r2SCAN+rVV10 predicts that HfBr₄ adsorbed on TiN(111) with O occupying all sites of the next N layer (molecularly adsorbed at 1.08 per nm²) (remark: an idealized termination) has a shortest nonbonded distance from adsorbate Br to surface Ti of 4.02 Å and a largest change in Br-Hf bond length on adsorption of -0.003 Å.